DFT results

## columbium carbide (Fm-3m), vacancy-mediated Sn diffusion, substitutional on the Nb site, paired with V_Nb
r2SCAN meta-GGA results
net Bader charge of the Sn atom in the transition state: 1.75 e
μ(Sn) at the transition state: 0 μ_B
defect relaxation volume in the saddle-point configuration: 8.9 Å3
d_min(Sn-C) at the TS: 2.19 Å

## ruthenium monosilicide (Pm-3m), vacancy-mediated Sn diffusion, substitutional on the Si site, paired with V_Si
r2SCAN meta-GGA results
Bader charge on Sn in the most stable configuration: 0.79 e
magnetic moment of Sn in the lowest-energy state: 0 μ_B
relaxation volume in the lowest-energy state: 2.8 Å3
closest Sn-Ru contact in the lowest-energy structure: 2.58 Å
closest Sn-Si contact in the lowest-energy structure: 2.95 Å

## titanium diboride (P6/mmm), point defect Sn_B
r2SCAN meta-GGA results
net Bader charge of tin: -0.46 e
local magnetic moment on Sn: 0 μ_B
relaxation volume ΔV_rel: 20.2 Å3
minimum Sn-B distance: 2.04 Å
minimum Sn-Ti distance: 2.53 Å